Crystal, Case, Functional, Remark, Result
amorphous Ga-Zn-O with Ga:Zn = 1:2, "Zn atom (bonded to 4 O; 2.60 Å from the defect) at interstitial H (charge -1; as a hydroxyl; nearest metals Zn at 2.4 Å, Zn at 2.5 Å, Zn at 2.6 Å, Zn at 2.6 Å and Ga at 3.2 Å)", HSE06 on r2SCAN geometries, "such values missed their lab check; a learned potential made the glass; metals trap two of the electrons, and in HSE06 such forms are almost never as stable as charge +1; includes a lasting rearrangement of the glass", ⁶⁷Zn quadrupole coupling constant (C_Q) 39.0 MHz
amorphous In-Zn-O with In:Zn = 1:5, "Zn atom (bonded to 4 O; 3.82 Å from the defect) at interstitial H (charge -1; as a hydroxyl; nearest metals Zn at 2.2 Å, Zn at 2.3 Å, Zn at 2.4 Å, Zn at 2.4 Å and Zn at 2.5 Å)", LAK on r2SCAN geometries, "such values missed their lab check; a learned potential made the glass; metals trap two of the electrons, and in HSE06 such forms are almost never as stable as charge +1; includes a lasting rearrangement of the glass", ⁶⁷Zn quadrupole coupling constant (C_Q) 23.5 MHz
amorphous Ga-Zn oxide (Ga:Zn = 1:5), "Zn atom (bonded to 4 O; 3.92 Å from the defect) at interstitial H (charge -1; as a hydroxyl; nearest metals Ga at 2.4 Å, Zn at 2.4 Å, Zn at 2.8 Å, Zn at 3.0 Å and Zn at 3.1 Å)", r2SCAN, "such values missed their lab check; a learned potential made the glass; metals trap two of the electrons, and in HSE06 such forms are almost never as stable as charge +1; includes a lasting rearrangement of the glass; the sign means little, as η is near 1", ⁶⁷Zn quadrupole coupling constant (C_Q) -17.1 MHz; quadrupolar asymmetry 0.99
a-InGaZnO (In:Ga:Zn = 1:3:6), "Zn atom (bonded to 4 O; 3.78 Å from the defect) at an O vacancy holding one H (charge -1; as H on metal; the missing O was bonded to 1 In, 1 Ga and 2 Zn; nearest metals Zn at 1.9 Å, Zn at 2.0 Å, Ga at 2.0 Å, In at 2.2 Å and Zn at 2.8 Å)", r2SCAN, "such values missed their lab check; a learned potential made the glass; it may ionize in a larger cell; metals trap two of the electrons, and in HSE06 such forms are almost never as stable as charge +1", ⁶⁷Zn quadrupole coupling constant (C_Q) 22.1 MHz; quadrupolar asymmetry 0.43
amorphous Ga-Zn-O with Ga:Zn = 2:1, "Zn atom (bonded to 4 O; 3.09 Å from the defect) at interstitial H (charge +1; as a hydroxyl; nearest metals Ga at 2.3 Å, Zn at 2.6 Å, Zn at 2.6 Å, Ga at 3.1 Å and Zn at 3.1 Å)", LAK on r2SCAN geometries, such values missed their lab check; a learned potential made the glass, ⁶⁷Zn quadrupole coupling constant (C_Q) -23.7 MHz
amorphous In-Zn-O with In:Zn = 1:3, "Zn atom (with a share of the trapped electrons; neighbours O at 1.96, 2.01 and 2.01 Å; nearest metal Zn at 2.80 Å; 1.48 Å from the defect) at an O vacancy (charge 0; the missing O was bonded to 1 In and 3 Zn; nearest metals Zn at 1.5 Å, Zn at 1.5 Å, In at 2.1 Å, Zn at 2.5 Å and Zn at 3.0 Å)", LAK on r2SCAN geometries, "such values missed their lab check; a learned potential made the glass; it may ionize in a larger cell; the sign means little, as η is near 1", ⁶⁷Zn quadrupole coupling constant (C_Q) -9.3 MHz; quadrupolar asymmetry 0.93
amorphous In-Zn-O with In:Zn = 1:2, "Zn atom (bonded to 5 O; to 4 O without the defect; 3.92 Å from the defect) at an O vacancy (charge 0; the missing O was bonded to 1 In and 3 Zn; nearest metals Zn at 1.7 Å, Zn at 1.8 Å, In at 2.2 Å, Zn at 2.7 Å and In at 3.0 Å)", LAK on r2SCAN geometries, such values missed their lab check; a learned potential made the glass; it may ionize in a larger cell; includes a lasting rearrangement of the glass, ⁶⁷Zn quadrupole coupling constant (C_Q) 18.6 MHz